DFT results

Q: What does RPBE//r²SCAN+rVV10 give for the reaction Zr* + 4 F* + 2 Zn(C2H5)2(g) → Zr vacancy + ZrF2(C2H5)2(g) + 2 ZnF(C2H5)(g) at a top Zr atom (originally bonded to 6 F; already out on the surface, 6.4 Å from its lattice site) on fluorinated (-111) facet of m-ZrO2 carrying 18.0 F per square nanometre (rebuilt surface structure, A_cell = 1.33 nm²) (remark: r2SCAN+rVV10 missed its lab check on which materials etch; the surface has many rebuilt forms, and lower ones may exist; the surface is metastable, as it has a lower form)?
A: The ΔE_rxn per atom removed (overall reaction) is 3.43 eV.